Calculated properties

Q: What does r²SCAN give for neutral Ge_Si (next to 3 Ge and 1 Si) in SnGe8Si3 (Cm, no. 8) (24-atom cell)?
A: The theoretical largest Eg near the Fermi energy is 0.299 eV and the theoretical E_gap (HOMO-LUMO) is 0.299 eV.

Task: estimate the r²SCAN result for a (110)-oriented surface of Al4Cu (I4/mmm, no. 139) (4.0 Å film).
Answer: workfunction 4.6 eV

Q: What does GGA-PBEsol give for In2CuAuTe4 (I-4, no. 82)?
A: The formation enthalpy is -0.2 eV atom⁻¹.

Task: estimate the r²SCAN result for Co3C2Se2O10 (C2/m, no. 12).
Answer: lattice parameter a 9.168 Å, b 6.462 Å and cell parameter along the c axis 7.784 Å

Task: estimate the r²SCAN+rVV10+SOC result for a sheet of ReTe2 (P-1, no. 2) (2 layers).
Answer: CBM depth below vacuum 3.9 eV

Q: What does r²SCAN+rVV10 give for Te substituting for Br (site 4 of 5) in Y6NiBr10 (P-1) (1 in 20)?
A: The net magnetic moment of the simulation cell (spin only) is 1 Bohr magnetons and the maximum local spin moment is 0.103 Bohr magnetons.

Q: What does r²SCAN give for Ni3Pd3Co (R3m, no. 160)?
A: The formation enthalpy is 0.1 eV atom⁻¹.

Task: estimate the PBEsol+DMFT result for Ta substituting for Cu in triclinic CuWO4 (P-1) (1 in 4) (remark: not the ground state).
Answer: largest lasting magnetic moment of any d shell in the paramagnetic regime 0.000 Bohr magnetons and max. d-shell μ_inst 0.250 Bohr magnetons